DFT results

## orthorhombic SnS(010) (Pnma), 8.1 Å thick
SCAN results
valence band maximum below the vacuum level: 5.31 eV
observed: SnS (Pnma): ionisation energy 4.71 eV (single crystal, 300 K, XPS)

## orthorhombic Ga5As2Sb3(100) (Imm2), 8.4 Å thick
DFT-PBEsol results
valence band maximum below the vacuum level: 4.69 eV